Simulation summary

compound & space group & method & bulk modulus [GPa] \\
\hline
hexagonal Ni₆VGe₆ & P6/mmm & DFT-PBEsol & 170 \\